DFT results

Y4N2Br3Cl3 [Cm]; DFT-LDA; E_mix (ref. Y₂NCl₃ and Y₂NBr₃, both C2/m): 0.299 meV atom⁻¹